Computed values

O interstitial in 10:1:1 (In:Ga:Zn) amorphous In-Ga-Zn oxide, charge 0, as a peroxide ion, with O bonded to In at 2.23 Å, In at 2.25 Å, and O bonded to Zn at 1.97 Å, In at 2.26 Å, In at 2.41 Å / DFT (r2SCAN) (remark: a learned potential made the glass) / d_O–O 1.470 Å / highest local vibrational mode frequency of the defect (harmonic, frozen host) 900 1/cm / mean Bader atomic charge Q$_B$ of the specified O atoms -0.71 e
short-circuited Zr(0001)/wurtzite Al$_{0.75}$Sc$_{0.25}$N(0001)/Zr(0001) capacitor, 8 cation planes thick, ordered alloy with zigzag chains of the rarer cation, hcp Zr strained to fit the film, single domain, planes counted from the interface that the polarization points away from / r2SCAN+rVV10 (remark: not checked against measurements; an interface reacted) / mean QTAIM charge of the cations in cation plane 7 2.26 e / mean QTAIM charge of the cations in cation plane 8 1.53 e
vitreous Si$_3$N$_4$, reaction Si-N + H2 → Si-H + H-N of one molecule with one Si-N bond, single representative site, originally r(Si–N) = 1.75 Å, 4 N on the target Si, 3 Si on the leaving N, angles to the bond 113°/123°, molecule alongside prior to reaction / r2SCAN+rVV10 (remark: a learned potential made the glass) / attacked-Si Bader charge 3.08 e / Bader charge q(N) of the leaving atom -2.32 e / Bader charge of the molecule's attacking hydrogen -0.03 e / QTAIM charge of the transferred H atom -0.01 e
transition state of the gas-phase ligand exchange MoOCl3 + SiH3N(CH3)2 → MoO(N(CH3)2)Cl2 + SiH3Cl, on the doublet potential energy surface / ωB97X-D3(BJ) / breaking molybdenum–chlorine bond distance 2.71 Å / Mayer bond order of the breaking Mo–Cl bond 0.35 / breaking silicon–nitrogen bond distance 2.90 Å / Mayer bond order of the breaking Si–N bond 0.05 / Mo···N separation in the nascent bond 1.95 Å / Mo–N Mayer bond order (forming bond) 0.93
GaP(001) 2×2 surface under H coverage, reaction H* → H(g) (desorption of a radical) at a surface P atom, one H per dimer, 1.18 nm² cell / rev-vdW-DF2//r2SCAN+rVV10 (remark: not checked against measurements) / E$_{desorption}$ 3.45 eV
w-aluminum nitride, carbon at the nitrogen position ($\mathrm{C_{N}}$), spin magnetic moments of 1 and 0 μB in charge states 0 and -1, respectively / DD-r2SCAN (remark: this level is far from its measurements) / ΔQ in the one-dimensional configuration coordinate diagram (0/-1) 1.15 amu^½ Å / maximum atomic displacement between charge states 0 and -1 0.10 Å
a-SiO$_2$ with 4.1 F atoms/nm², etch step (*O)SiF3 + HCl(g) → *OH + SiClF3(g) (HCl breaking the last Si-O back bond; once the site has reacted with 1 HF), Si center with bond distances of 1.56, 1.57 and 1.57 Å to F and 1.61 Å to O before reaction, 1.61 Å bond cleaved, 1.45 nm² simulation cell / transition-state theory on HSE06-D3(BJ)//r2SCAN+rVV10 with a CCSD(T) cluster correction (remark: r2SCAN+rVV10 missed its lab check on barriers; one patch of a glass that a learned potential made; one site of one small amorphous model; the surface is metastable, as it has a lower form) / log10 of the forward rate per vacant site (s⁻¹) from the gas at a reactant partial pressure of 1 Torr and 25 °C -21.8 / log10 of the forward rate per vacant site (s⁻¹) from the gas at a reactant partial pressure of 1 Torr and 250 °C -11.4 / log10 of the forward rate per vacant site (s⁻¹) from the gas at a reactant partial pressure of 1 Torr and 600 °C -5.8 / log₁₀ of the surface reaction rate constant k (s⁻¹) from the adsorbed state at 25 °C -15.1
O interstitial in an amorphous Ga-Zn mixed oxide (Ga:Zn = 5:1 by moles of metal), where, in charge state 0, a peroxide bond joins an O lying 2.00 Å from Ga and 2.32 Å from Zn to an O lying 1.89 and 1.93 Å from two Ga atoms / HISS (remark: a learned potential made the glass; not checked against measurements, and a related check on crystals missed; one site in one model) / trap depth E$_c$ − E$_t$ (0/2-) 2.20 eV / trap level E$_t$ − E$_v$ (0/2-) 2.06 eV